Calculated properties

| crystal | space group | case | method | remark | result |
|---|---|---|---|---|---|
| tetragonal (P42/nmc) ZrO2 with N on 1.56% of the anion sites and F on 1.56% of the anion sites | - | stress-free, Zr32O62NF cell | HSE06 on r2SCAN+rVV10 geometries | not checked against measurements | calculated bandgap (counting any defect levels) 5.16 eV |
| bond-breaking step MoO2I2* → MoO2I* + I* on hydrogen-precovered molybdenum (321), 10.8 H nm⁻² | - | cell cross-section 1.11 nm^2 | rev-vdW-DF2 | this method missed its lab check on clean surfaces' barriers; the layer rearranges into a higher form than its reference, and a lower one may exist; it may split as it lands | ETS − EIS, with the adsorbed reactant as initial state 0.15 eV |
| monoclinic HfO2(010) sandwiched between Pt(111) electrodes | - | Pt atom (bonded to 1 H at 1.76 Å and 9 Pt at 2.73 to 2.86 Å; bonded to the added H; 2.0 Å into the electrode from the electrode's outer plane) at interstitial H (3.8 Å into the electrode from the electrode's outer plane) in a stack | r2SCAN ΔSCF | atoms' shifts narrowly missed their lab check; one small model of the interface; a lower structure may be missing | ΔBE of Pt 4f (reference: mean line inside the electrode, defect absent) 0.02 eV |
| Se-substituted polar orthorhombic Hf0.5Zr0.5O2 (Pca2_1) with Se on 6.25% of the anion sites | - | stress-free, one SQS (Hf16Zr16O60Se4), homogeneous switching, polar layers become spacers and spacers become polar | HSE06 on r2SCAN+rVV10 geometries | - | calculated bandgap (at the transition state) 2.59 eV |
| bare Ni(111) surface | - | ordered monolayer of the amine C12H27N (R-NH2 → RNH2*, R = dodecyl), surface density 5.5 molecules per nm², 2 in each cell | optB88-vdW on rev-vdW-DF2 geometries | this kind of calculation missed its lab check; such changes were mostly too negative; noisy by about 0.05 eV | work function shift ΔΦ on coating -3.39 eV |
| ZrSiO4 | I41/amd | Y on Zr's site, charge 0, spin 1/2, about C1 symmetry, nucleus: O with 1 Si at 1.66 Å and 2 Zr at 2.22 to 2.29 Å, 2.32 Å from the atom with the most spin | r2SCAN on HSE06 geometries | the defect's images may have set the spin's place | ∫(ρ↑ − ρ↓) dV over the atom's Voronoi cell 0.319 electrons |
| Si–Ge bond cleavage in Si(OH)2F-GeH3 (a cluster model of SiGe) by HF in aqueous solution | - | with 3 extra explicit water molecules and 1 M etchant, via an associative route | ωB97M-V/SMD//B3LYP-D4 | this method missed its lab check; ωB97M-V's barriers for Ge and SiGe are far above those from measured etch rates | gas-phase electronic energy term in the Gibbs free energy barrier ΔG‡ at 25 °C 91.9 kJ mol⁻¹; continuum solvation contribution to the Gibbs energy of activation at 25 °C -76.0 kJ mol⁻¹; zero-point energy contribution to the Gibbs free energy of activation at 25 °C 1.4 kJ mol⁻¹; thermal enthalpy term ΔH‡_therm of the Gibbs energy of activation at 25 °C 3.9 kJ mol⁻¹; −TΔS contribution to ΔG‡ at 25 °C 37.6 kJ mol⁻¹ |
| a single Mg adatom on α-cristobalite SiO2(101) with 4.9 F per nm² | - | unreacted with the surface | r2SCAN+rVV10 | this method missed its lab check | adatom binding energy Eb, free-atom reference (positive = bound) 0.13 eV |
| silicon native-oxide cluster Si(OSiH3)(SiH3)2-H: Si-H cleavage by aqueous OH⁻ with N(CH3)4⁺ | - | associative reaction path, 1 M etchant as a preformed complex, 3 added explicit waters | r2SCAN-D4/SMD//B3LYP-D4 | this method missed its lab check; no saddle was found, so a constrained structure stands in for it | G_rel(TS2) at 25 °C (Si–H bond rupture, isolated reactants = 0) 31.4 kJ mol⁻¹ |
| amorphous oxide of In and Zn in the atomic ratio 1:2 | - | Zn atom (bonded to 4 O; 3.69 Å from the defect) at an O vacancy holding two H (charge +2; as one H on metal and a hydroxyl; the missing O was bonded to 2 In and 2 Zn; nearest metals Zn at 1.9 Å, In at 2.4 Å, Zn at 2.7 Å, In at 2.7 Å and Zn at 3.1 Å) | r²SCAN | such values missed their lab check; a learned potential made the glass; the sign means little, as η is near 1 | zinc-67 quadrupolar coupling C_Q 14.6 MHz; asymmetry ηQ of the quadrupole coupling tensor 0.97 |
| monoclinic ZrO2 | P21/c | C on O's site next to Nb on Zr's site, charge 0, spin 1/2, on the O site with 4 Zr at a mean 2.21 Å, about C1 symmetry, nucleus: O with 3 Zr at 2.15 to 2.27 Å and 1 Nb at 2.23 Å, 2.54 Å from the atom with the most spin | HSE06 | this charge is never the stable one | a_iso(¹⁷O) -24.8 MHz; anisotropic ¹⁷O hyperfine coupling constant b (A∥ = a + 2b) -10.5 MHz; eQV_zz/h at the ¹⁷O nucleus -1.66 MHz; asymmetry of the EFG tensor 0.43; ∫(ρ↑ − ρ↓) dV over the atom's Voronoi cell 0.064 electrons; Ns↑ − Ns↓ in the atom's PAW sphere 0.003 electrons |
| reaction Al(iPr-amd)* → Al* + iPr-amd* on Al/Cu-terminated η2-CuAl(001) (axes b < c < a) | - | iPr-amd: N,N'-diisopropylacetamidinate | harmonic transition-state theory on rev-vdW-DF2 | this method missed its lab check on barriers | 200 °C forward rate constant, log10(k/s⁻¹) 5.9; 300 °C forward rate constant, log10(k/s⁻¹) 7.0; 400 °C forward rate constant, log10(k/s⁻¹) 7.9; base-10 logarithm of the per-site reverse rate constant in s⁻¹ at 300 °C and unit coverages 3.5 |
| amorphous indium gallium zinc oxide with an atomic ratio of In:Ga:Zn = 2:1:3 | - | 12 Ga atoms, pristine structure from quench run 6 | HSE06 on r2SCAN geometries | such values missed their lab check; a learned potential made the glass | ⁷¹Ga C_Q magnitude averaged over all sites 15.6 MHz; mean abs(C_Q) of ⁷¹Ga (8 sites, Ga–O CN = 4) 16.0 MHz; mean abs(C_Q) of ⁷¹Ga (4 sites, Ga–O CN = 5) 15.0 MHz |
| reaction Al(C2H5)2(Cp)* → Al(C2H5)2* + (Cp)* on Al-terminated NiAl(100) | - | - | r2SCAN+rVV10//rev-vdW-DF2 | the same calculation in rev-vdW-DF2 missed its lab check; no saddle was found on the path | apparent barrier along the proposed path, referenced to the gas-phase reactant -2.86 eV |
| bilayer of BiTeBr (Te-Bi-Br from the bottom) on BiTeBr (Br-Bi-Te from the bottom) sliding from AcB CaB to AcB AbC stacking | - | registry given bottom first, anions in caps | r2SCAN+rVV10 | not checked against measurements | shear domain wall energy γDW from the Frenkel-Kontorova model 0.537 eV/nm; tensile domain-wall energy per unit length in the FK model 0.886 eV/nm; FK-model width of a tensile domain boundary 4.67 nm |
| gaseous La(tBu)Cl2 | - | name: (tert-butyl)dichlorolanthanum | G0W0@ωB97X-D3(BJ)//ωB97X-D3(BJ) | not checked against measurements | electron binding energy of occupied level 13, numbered downward from the highest with degenerate levels taken together 22.9 eV; electron binding energy of occupied level 14, numbered downward from the highest with degenerate levels taken together 24.8 eV; electron binding energy of occupied level 15, numbered downward from the highest with degenerate levels taken together 26.4 eV; electron binding energy of occupied level 16, numbered downward from the highest with degenerate levels taken together 26.6 eV |
| aqueous conversion of [Cd(C3H3O4)(H2O)5]⁺ (octahedral, singlet, ligand bound by 1 carboxyl O, protonated at carboxyl O) to [Cd(C3H3O4)(H2O)6]⁺ (pentagonal bipyramidal, singlet, ligand bound by 1 carboxyl O, protonated at carboxyl O) | - | balanced by liquid water; ligand, in any protonation state: malonate | ωB97M-V/SMD//B3LYP-D4 with 12 explicit outer waters and a learned potential's vibrations | not checked against measurements; unsure by about 10 kJ/mol | ΔG° at 25 °C 5.0 kJ mol⁻¹ |
| short-circuited Ru(0001)/HfO2(111)/Ru(0001) capacitor with a polar Pca2_1 film | - | 6 cation planes thick, hcp Ru strained to fit the film, abrupt single-domain model, polarization counted from cubic fluorite, with 1 O removed for each outermost cation at its top interface, polarized away from the top interface | LDA on r2SCAN+rVV10 geometries | the same calculation in HSE06 missed its lab check | electron barrier Φe at the interface with negative bound polarization charge 1.55 eV; electron injection barrier at the electrode to which the polarization points 1.92 eV; p-type Schottky barrier with polarisation pointing away from the interface 2.75 eV; depth of the valence-band maximum below the electrode Fermi level (P toward the interface) 2.38 eV |
| wurtzite GaN | - | Si–Fe defect pair (Si_Ga–Fe_Ga), lowest-energy structure taken separately for each charge | r²SCAN | not checked against measurements | donor level (+/0) above Ev 1.93 eV; pressure derivative of the (+1/0) level position above the valence-band maximum 7 meV/GPa; pressure coefficient of EC − ε(+1/0) 29 meV/GPa |
| splitting of GaF2(H2O)-OGa(OH)2(H2O) (Ga2O3 model cluster) at the Ga–O bond by H2O2 (its O–O bond remaining unbroken) under aqueous conditions | - | microsolvated by 3 extra waters, 1 mol/L etchant, metal binds the entering ligand first | PBE0-D3(BJ)/SMD//B3LYP-D4 | this method missed its lab check; the metal has fewer neighbors than in many solids, so may react far more easily than its film; the metal may hold too few waters; ωB97M-V's barriers on metals are below measured ones; forms with a further bridge, which can be much lower, were left out | log10(k_Eyring/s⁻¹) per bond at 25 °C with 1 mol/L etchant 4.8 |
| silicon nitride wet-etch step in which aqueous F⁻ with NH4⁺ breaks the Si-N bond of the model cluster Si(NH2)F2-NHSiH3 | - | associative reaction path, 1 M etchant as a preformed complex, 3 added explicit waters | r2SCAN-D4/SMD//B3LYP-D4 | this method missed its lab check | relative Gibbs energy of the pre-reactive complex (25 °C, separated reactants as zero) 19.0 kJ mol⁻¹; Gibbs free energy at 25 °C of adduct intermediate Int1 referenced to the infinitely separated reactants -12.3 kJ mol⁻¹; relative free energy of the second transition structure (H transfer) at 25 °C, with the sum of the isolated reactants set to zero -4.9 kJ mol⁻¹; Gibbs energy ΔG of the 2nd intermediate (addition complex) relative to the infinitely separated reactants at 25 °C -17.0 kJ mol⁻¹; Gibbs free energy of TS3 (Si–O bond formation with H transfer) relative to the separated reactants at 25 °C 11.5 kJ mol⁻¹; relative free energy ΔG of the adduct INT3 at 25 °C with the separated reactants as reference -34.3 kJ mol⁻¹ |
| wurtzite ZnO | P63mc | Pb-on-Zn substitution (Pb_Zn), charge +1, spin 1/2, about C3v symmetry, nucleus: Zn with 4 O at 1.95 to 2.00 Å, 3.32 Å from the atom with the most spin, mean of 3 alike | DD-PBE0 on HSE06 geometries | - | ⁶⁷Zn quadrupolar coupling constant CQ 10.3 MHz; ∫(ρ↑ − ρ↓) dV over the atom's Voronoi cell 0.001 electrons |
| Ge-H oxidation of Ge(GeH3)3-H (Ge cluster model) by H2SO5(aq) | - | microsolvated by 3 additional waters, 1 M etchant with its components preassociated, oxidation in a single step | PBE0-D3(BJ)/SMD//B3LYP-D4 | this method missed its lab check | relative Gibbs energy of the pre-reactive complex (25 °C, separated reactants as zero) 27.4 kJ mol⁻¹; ΔG(separated reactants → TS, 25 °C) for concerted formation of Ge–O and H–O and cleavage of Ge–H and O–O 82.2 kJ mol⁻¹; G(product complex) − G(separated reactants) at 25 °C -366.1 kJ mol⁻¹ |
| InGaZnO4 (amorphous, quench rate = 270 K/ps) | - | In atom (with a share of the trapped electrons; neighbours O at 2.14, 2.20, 2.23 and 2.23 Å; nearest metal Zn at 2.58 Å; 1.97 Å from the defect) at an O vacancy with one H 3.0 Å away (charge -1; as H on metal; the missing O was bonded to 1 In, 1 Ga and 1 Zn; the metals nearest to the vacant site are Zn at 1.6 Å, In at 2.0 Å, Ga at 2.5 Å, Zn at 3.1 Å and Zn at 3.5 Å) | r2SCAN ΔSCF | not checked against measurements; a learned potential made the glass; it may ionize in a larger cell; metals trap two of the electrons, and in HSE06 such forms are almost never as stable as charge +1; includes a lasting rearrangement of the glass; without the cell's charged background, about 0.2 eV higher per unit of positive charge | In 3d XPS binding energy shift vs. the mean over In atoms in the defect-free film -0.72 eV |